Computed values

| compound | system | theory | remark | result |
|---|---|---|---|---|
| gaseous BH2(NMe2) | name: (dimethylamino)borane | CCSD(T)//ωB97X-D3(BJ) | - | VIE 9.75 eV |
| gaseous Ti(C5Me5)(OMe) | name: methoxo(pentamethylcyclopentadienyl)titanium | r2SCAN-D4//ωB97X-D3(BJ) | not checked against measurements | VIE 5.57 eV; adiabatic ionization energy 5.48 eV; electron affinity (vertical) 0.08 eV |
| gaseous Lu(OH)2 | name: dihydroxolutetium | ωB97M-V//ωB97X-D3(BJ) | not checked against measurements | VIE 6.09 eV; adiabatic ionization energy 6.03 eV; electron affinity (vertical) 0.85 eV; adiabatic electron affinity (EA_a) 0.94 eV; E(neutral) − E(anion) at the anion's equilibrium geometry 0.94 eV |
| gaseous ZnH(NH2) | name: amidohydridozinc | CCSD(T)//ωB97X-D3(BJ) | not checked against measurements | VIE 9.26 eV; adiabatic ionization energy 8.98 eV |
| gaseous Co(O2CH) | name: (formato)cobalt | PBE0-D3(BJ)//ωB97X-D3(BJ) | not checked against measurements | VIE 7.75 eV; adiabatic ionization energy 7.53 eV; electron affinity (vertical) 1.02 eV; electron affinity (adiabatic, anion rearranged) 1.32 eV; vertical detachment energy of the isomerized anion 1.86 eV |
| gaseous P(NH2)3 | name: triaminophosphine | CCSD(T)//ωB97X-D3(BJ) | not checked against measurements | VIE 8.51 eV; adiabatic ionization energy 7.60 eV |
| gaseous Sn(OMe)3 | name: trimethoxotin | PBE0-D3(BJ)//ωB97X-D3(BJ) | not checked against measurements | VIE 8.33 eV; adiabatic ionization energy 7.63 eV; electron affinity (vertical) 2.16 eV; adiabatic electron affinity (EA_a) 2.96 eV; E(neutral) − E(anion) at the anion's equilibrium geometry 3.50 eV |
| gaseous ReBr | name: rhenium monobromide | r2SCAN-D4//ωB97X-D3(BJ) | not checked against measurements; a ground state's spin is unsure | VIE 7.91 eV; adiabatic ionization energy 7.61 eV; electron affinity (vertical) 1.58 eV; adiabatic electron affinity (EA_a) 1.61 eV |
| gaseous TiCl(NH2)2 | name: diamidochlorotitanium | ωB97M-V//ωB97X-D3(BJ) | not checked against measurements | VIE 7.58 eV; adiabatic ionization energy 7.37 eV; electron affinity (vertical) 0.12 eV |
| gaseous BMe2(OH) | name: hydroxydimethylborane | r2SCAN-D4//ωB97X-D3(BJ) | not checked against measurements | VIE 10.42 eV; adiabatic ionization energy 9.58 eV |
| gaseous V(O)H3 | name: trihydridooxovanadium | B2GP-PLYP-D3(BJ)//ωB97X-D3(BJ) | not checked against measurements; spin-contaminated | VIE 12.08 eV |
| gaseous RuH2(PF3)4 | name: dihydridotetrakis(trifluorophosphine)ruthenium | B2GP-PLYP-D3(BJ)//ωB97X-D3(BJ) | not checked against measurements; an electronic state is unsure | VIE 10.71 eV |
| gaseous NbF5(C2H4) | name: (ethylene)pentafluoroniobium | B2GP-PLYP-D3(BJ)//ωB97X-D3(BJ) | not checked against measurements | VIE 11.73 eV; electron affinity (vertical) 0.99 eV; adiabatic electron affinity (EA_a) 1.94 eV; E(neutral) − E(anion) at the anion's equilibrium geometry 2.78 eV |
| gaseous Ir(acac)2 | name: bis(acetylacetonato)iridium | ωB97M-V//ωB97X-D3(BJ) | not checked against measurements | VIE 6.98 eV; adiabatic ionization energy 6.85 eV; electron affinity (vertical) 0.87 eV; adiabatic electron affinity (EA_a) 0.97 eV; E(neutral) − E(anion) at the anion's equilibrium geometry 1.02 eV |
| gaseous Si(SiH3)Cl | name: chloro(silyl)silicon | r2SCAN-D4//ωB97X-D3(BJ) | this method's mean absolute error is over its lab check's limit | VIE 8.36 eV |
| gaseous Cu(O2CH)2 | name: bis(formato)copper | PBE0-D3(BJ)//ωB97X-D3(BJ) | not checked against measurements | VIE 10.35 eV; adiabatic ionization energy 9.86 eV |
| gaseous SbH2Ph | name: dihydrido(phenyl)antimony | B2GP-PLYP-D3(BJ)//ωB97X-D3(BJ) | not checked against measurements | VIE 9.04 eV; adiabatic ionization energy 8.29 eV |
| gaseous SiH(NiPr2) | name: (diisopropylamido)hydridosilicon | B2GP-PLYP-D3(BJ)//ωB97X-D3(BJ) | not checked against measurements | VIE 8.07 eV; adiabatic ionization energy 7.58 eV |
| gaseous Si(allyl)F3 | name: (allyl)trifluorosilane | r2SCAN-D4//ωB97X-D3(BJ) | not checked against measurements | VIE 9.83 eV; adiabatic ionization energy 9.25 eV |
| gaseous MoF4(NH2) | name: amidotetrafluoromolybdenum | B2GP-PLYP-D3(BJ)//ωB97X-D3(BJ) | not checked against measurements | VIE 9.55 eV; adiabatic ionization energy 9.33 eV; electron affinity (vertical) 1.79 eV; adiabatic electron affinity (EA_a) 2.45 eV; E(neutral) − E(anion) at the anion's equilibrium geometry 2.97 eV |
| gaseous CS2 | name: carbon disulfide | ωB97M-V//ωB97X-D3(BJ) | - | VIE 9.99 eV; adiabatic ionization energy 9.95 eV |
| gaseous MoCl2(NH2) | name: amidodichloromolybdenum | CCSD(T)//ωB97X-D3(BJ) | not checked against measurements | VIE 8.56 eV; adiabatic ionization energy 8.28 eV; electron affinity (vertical) 1.08 eV; adiabatic electron affinity (EA_a) 1.52 eV; E(neutral) − E(anion) at the anion's equilibrium geometry 2.64 eV |
| gaseous B(OEt)2 | name: diethoxoboron | ωB97M-V//ωB97X-D3(BJ) | not checked against measurements | VIE 7.65 eV; adiabatic ionization energy 5.56 eV; electron affinity (vertical) 0.01 eV; adiabatic electron affinity (EA_a) 0.58 eV; E(neutral) − E(anion) at the anion's equilibrium geometry 0.94 eV |
| gaseous SnH3(OH) | name: trihydrido(hydroxo)tin | r2SCAN-D4//ωB97X-D3(BJ) | not checked against measurements | VIE 10.35 eV; adiabatic ionization energy 10.12 eV |
| gaseous ZnCl(hmds) | name: (bis(trimethylsilyl)amido)chlorozinc | ωB97M-V//ωB97X-D3(BJ) | not checked against measurements | VIE 8.77 eV; adiabatic ionization energy 8.31 eV; adiabatic electron affinity (EA_a) 0.73 eV; E(neutral) − E(anion) at the anion's equilibrium geometry 2.15 eV |
| gaseous Cu(dmap) | name: (1-dimethylamino-2-propoxo)copper | B2GP-PLYP-D3(BJ)//ωB97X-D3(BJ) | not checked against measurements; the double hybrid and the other functionals disagree | VIE 7.98 eV |
| gaseous SOF3 | name: trifluorooxosulfur | B2GP-PLYP-D3(BJ)//ωB97X-D3(BJ) | not checked against measurements | VIE 11.61 eV; adiabatic ionization energy 8.69 eV; electron affinity (vertical) 2.68 eV; E(neutral) − E(anion) at the anion's equilibrium geometry 5.43 eV |
| gaseous GaMe2(NHtBu) | name: (tert-butylamido)dimethylgallium | B2GP-PLYP-D3(BJ)//ωB97X-D3(BJ) | - | VIE 8.27 eV |
| gaseous RuF3(NH2) | name: amidotrifluororuthenium | B2GP-PLYP-D3(BJ)//ωB97X-D3(BJ) | not checked against measurements; a ground state's spin is unsure | VIE 10.40 eV; adiabatic ionization energy 9.33 eV; electron affinity (vertical) 3.37 eV; adiabatic electron affinity (EA_a) 3.54 eV |
| gaseous CuBr2 | name: copper dibromide | ωB97M-V//ωB97X-D3(BJ) | - | VIE 10.05 eV |
| gaseous BH2(AsH3) | name: (arsine)dihydridoboron | CCSD(T)//ωB97X-D3(BJ) | not checked against measurements; the neutral has a lower form | VIE 6.68 eV; adiabatic ionization energy 6.48 eV; electron affinity (adiabatic, anion rearranged) 3.49 eV |
| gaseous AgCp | name: (cyclopentadienyl)silver | B2GP-PLYP-D3(BJ)//ωB97X-D3(BJ) | not checked against measurements | VIE 7.49 eV; adiabatic ionization energy 7.23 eV; electron affinity (vertical) 1.13 eV; adiabatic electron affinity (EA_a) 1.26 eV; E(neutral) − E(anion) at the anion's equilibrium geometry 1.49 eV |